First-principles data

[r2SCAN meta-GGA] Mn2FeNi9 (P4/mmm): volume dependence of the magnetic moment, ∂ln m/∂ln V = 0.53, bulk modulus (K) = 196 GPa